Computed values

crystal  symmetry  system  theory  remark  result
clean surface of Al$_{2}$O$_{3}$ in the amorphous phase  -  C atom (bonded to 3 H and In; one of 2 alike) of intact adsorbed InMe3, surface coverage 0.90 nm⁻²  r2SCAN ΔSCF on r2SCAN+rVV10 geometries  its lab check passed, but had no case like this; one small patch, and a learned potential made the glass; partly dissociated, with a bond stretched by over 18%; at best metastable, as a reacted form is lower  C 1s BE (vs. E$_{vac}$ of the adsorbate-free surface, one-point calibration to experiment) 289.57 eV
grain-boundary Mo in bcc W, S3 (111)[1$\bar{1}$0] symmetric tilt boundary  -  one segregated atom for every 0.70 nm² of boundary  PBEsol  only its sign in r2SCAN was checked against measurements  change in Griffith work of interfacial separation per solute atom (Rice-Wang, negative if embrittling), solute at the energetically preferred site on either fracture surface -0.27 eV
a-GaZnO (Ga:Zn = 1:5)  -  Zn atom (with a share of the trapped electrons; neighbours O at 1.99, 2.05 and 2.17 Å; nearest metal Zn at 2.42 Å; 4.03 Å from the defect) at interstitial H (charge -1; as a hydroxyl; nearest metals Zn at 2.5 Å, Zn at 2.5 Å, Zn at 3.3 Å, Zn at 3.4 Å and Zn at 3.6 Å)  HSE06 ΔSCF on r2SCAN geometries  not checked against measurements; a learned potential made the glass; it may ionize in a larger cell; metals trap two of the electrons, and in HSE06 such forms are almost never as stable as charge +1; without the cell's charged background, about 0.2 eV higher per unit of positive charge  Zn 2p chemical shift in binding energy, referenced to the average of all Zn sites in the defect-free film -0.47 eV
amorphous hydrogenated silicon carbide (a-SiC:H) containing 42 at.% hydrogen (Si₄₀C₄₄H₆₀ model)  -  reaction Si-Si + CH3OH → Si-OCH3 + H-Si of one molecule with one Si-Si bond, at one 2.47 Å bond picked as typical, with the attacked Si bonded to 3 C and 1 Si, and the leaving Si to 3 C and 1 Si at angles of 94°, 119° and 126° to the bond  r2SCAN on r2SCAN+rVV10 geometries  barely checked against measurements; the glass is a bond-switching model; probably about 0.2 eV too low, to judge by coupled cluster on molecules  transition-state energy relative to the gas-phase molecule and pristine glass 3.30 eV; E$_{TS}$ − E(lowest state of the molecule beside the bond) 0.90 eV
A-type lanthanum sesquioxide  -  O–O complex (O$_\text{i}$–O$_\text{i}$), charge -1, spin 1/2, about C1 symmetry, nucleus: La with 7 O at 2.32 to 2.78 Å, 4.81 Å from the atom with the most spin  HSE06  this charge is never the stable one  Voronoi atomic spin population ρ 0.007 electrons; integrated s spin density inside the atomic PAW sphere 0.001 electrons; integrated p spin density inside the atomic PAW sphere 0.003 electrons; d-orbital spin population in the atom's PAW sphere 0.002 electrons; f-electron spin density integrated over the atomic PAW sphere 0.001 electrons
wurtzite ZnO(10$\bar{1}$0) fluorinated to 11.9 F/nm²  -  surface Zn atom (bonded to O and 2 F, and to Cl of the adsorbate; 1.3 Å below the adsorbate-free surface's top heavy atom) beside reacted SiCl4 (split into Cl3Si (on O) and Cl (on Zn)), surface coverage 0.75 nm⁻²  HSE06 ΔSCF on r2SCAN+rVV10 geometries  its lab check passed, but had no case like this; the surface is metastable, as it has a lower form; other products may be lower  Zn 2p3/2 BE shift from the substrate signal 0.78 eV
hafnium diboride  P6/mmm  Cr in an interstitial position (Cr$_\text{i}$)  RPBE on r2SCAN geometries  not checked against measurements; may not be converged with the cell's size; it pushes an atom of B off its site  solution energy of Cr relative to bulk Cr 9.56 eV
amorphous 2:3:1 indium-gallium-zinc oxide  -  O atom (neighbours Ga at 1.76 Å (which has 3 O), In at 2.06 Å (6 O), Zn at 2.17 Å (5 O); 3.11 Å from the defect) at an O vacancy (charge +2; the missing O was bonded to 2 In and 2 Ga; nearest metals Ga at 2.4 Å, In at 2.5 Å, Ga at 2.6 Å, In at 2.9 Å and In at 3.6 Å)  LAK ΔSCF on r2SCAN geometries  not checked against measurements; a learned potential made the glass; without the cell's charged background, about 0.2 eV higher per unit of positive charge  O 1s chemical shift in binding energy, referenced to the average of all O sites in the defect-free film 0.11 eV